First-principles data

Task: estimate the LC-ωPBE-D3(BJ)/SMD//B3LYP-D4 with no outer waters result for the aqueous half-reaction [VO3F]²⁻ + H2O + H⁺ + e⁻ ⇌ [VOF(OH)3]²⁻ (remark: the same calculation in ωB97M-V/SMD missed its lab check; the method's mean absolute error on like measurements is 0.44 V).
Answer: standard reduction potential vs. SHE 0.46 V

Task: estimate the r²SCAN-D4/SMD//B3LYP-D4 with 12 explicit outer waters result for the aqueous half-reaction [WO3F(OH)]²⁻ + H2O + H⁺ + e⁻ ⇌ [WOF(OH)4]²⁻ (remark: the method's mean absolute error on like measurements is 0.30 V).
Answer: standard reduction potential vs. SHE -0.83 V

Task: estimate the ωB97M-V/C-PCM//B3LYP-D4 with no outer waters and a literature proton hydration energy result for the aqueous half-reaction [Cu(HO2)(H2O2)(O2)(H2O)] + e⁻ ⇌ [Cu(HO2)3(H2O)]⁻ (ligand, in any protonation state: peroxide) (remark: the same calculation in ωB97M-V/SMD missed its lab check; a ligand is largely a radical, so the oxidation state is only formal).
Answer: standard reduction potential vs. SHE 0.52 V

Task: estimate the ωB97M-V/SMD//B3LYP-D4 with no outer waters result for the aqueous half-reaction [WOF4(H2O)] + H⁺ + e⁻ ⇌ [WF4(OH)(H2O)] (remark: this method missed its lab check; the method's mean absolute error on like measurements is 0.49 V).
Answer: standard reduction potential vs. SHE -0.49 V

Q: What does r²SCAN-D4/SMD//B3LYP-D4 with no outer waters and a literature proton hydration energy give for the aqueous one-electron couple [MoOF(OH)3(H2O)]⁻ + e⁻ ⇌ [MoF(OH)5]²⁻ (remark: the same calculation in ωB97M-V/SMD missed its lab check; the method's mean absolute error on like measurements is 0.26 V)?
A: The standard reduction potential vs. SHE is -1.63 V.

Q: What does ωB97M-V/SMD//B3LYP-D4 with no outer waters and a literature proton hydration energy give for the aqueous half-reaction [VOF3(HF)(H2O)] + e⁻ ⇌ [VF4(OH)(H2O)]⁻ (remark: this method missed its lab check; the method's mean absolute error on like measurements is 0.49 V)?
A: The standard reduction potential vs. SHE is 1.42 V.

Task: estimate the DLPNO-CCSD(T)/CBS//B3LYP-D4 plus ωB97M-V/SMD solvation with no outer waters result for aqueous [TeO2(OH)4]²⁻ + 2 H⁺ + 2 e⁻ → [TeO3]²⁻ + 3 H2O (remark: the same calculation in ωB97M-V/SMD missed its lab check; the method's mean absolute error on like measurements is 0.29 V).
Answer: standard reduction potential vs. SHE 1.06 V

Q: What does LC-ωPBE-D3(BJ)/SMD//B3LYP-D4 with no outer waters give for the [WO2Cl(OH)3]²⁻, H⁺/[WOCl(OH)4]²⁻ couple in aqueous solution (remark: the same calculation in ωB97M-V/SMD missed its lab check; the method's mean absolute error on like measurements is 0.44 V)?
A: The standard reduction potential vs. SHE is -0.46 V.

Task: estimate the LC-ωPBE-D3(BJ)/SMD//B3LYP-D4 with no outer waters result for aqueous [PtCl(OH)5]²⁻ + 2 H⁺ + 2 e⁻ → [PtCl(OH)3]²⁻ + 2 H2O (remark: the same calculation in ωB97M-V/SMD missed its lab check; the method's mean absolute error on like measurements is 0.44 V).
Answer: standard reduction potential vs. SHE 0.93 V

Task: estimate the PBE0-D3(BJ)/SMD//B3LYP-D4 with 12 explicit outer waters result for the half-reaction [TiOCl(H2O)4]⁺(aq) + H⁺(aq) + e⁻ → [TiCl(OH)(H2O)4]⁺(aq) (remark: the method's mean absolute error on like measurements is 0.19 V).
Answer: standard reduction potential vs. SHE 0.00 V

Q: What does PBE0-D3(BJ)/SMD//B3LYP-D4 with no outer waters and a literature proton hydration energy give for the aqueous half-reaction [WO2F2(OH)(H2O)]⁻ + e⁻ ⇌ [WOF2(OH)3]²⁻ (remark: the same calculation in ωB97M-V/SMD missed its lab check; the method's mean absolute error on like measurements is 0.38 V)?
A: The standard reduction potential vs. SHE is -1.29 V.

Task: estimate the PBE0-D3(BJ)/SMD//B3LYP-D4 with no outer waters result for the cathodic reaction of [GeF3(OH)2]⁻ with 2 H⁺ and 2 e⁻ to give [GeF3]⁻ and 2 H2O in aqueous media (remark: the same calculation in ωB97M-V/SMD missed its lab check; the method's mean absolute error on like measurements is 0.38 V).
Answer: standard reduction potential vs. SHE -0.05 V

Q: What does PBE0-D3(BJ)/SMD//B3LYP-D4 with 12 explicit outer waters give for the aqueous half-reaction [VCl5(H2O)] + e⁻ ⇌ [VCl5(H2O)]⁻ (remark: the method's mean absolute error on like measurements is 0.19 V; a species often fell apart among outer waters)?
A: The standard reduction potential vs. SHE is 2.38 V.

Q: What does r²SCAN-D4/SMD//B3LYP-D4 with 12 explicit outer waters give for the monoanion/dianion couple of [TiF5(H2O)] in water (remark: the method's mean absolute error on like measurements is 0.30 V)?
A: The standard reduction potential vs. SHE is -1.10 V.

Task: estimate the r²SCAN-D4/SMD//B3LYP-D4 with 12 explicit outer waters result for the aqueous half-reaction [VO2F(OH)]⁻ + H2O + e⁻ ⇌ [VOF(OH)3]²⁻ (remark: the method's mean absolute error on like measurements is 0.30 V).
Answer: standard reduction potential vs. SHE -0.31 V

Task: estimate the r²SCAN-D4/SMD//B3LYP-D4 with 12 explicit outer waters result for the half-cell reaction [TiCl(OH)4(H2O)]⁻(aq) + H⁺(aq) + e⁻ ⇌ [TiCl(OH)3(H2O)2]⁻(aq) (remark: the method's mean absolute error on like measurements is 0.30 V).
Answer: standard reduction potential vs. SHE -0.64 V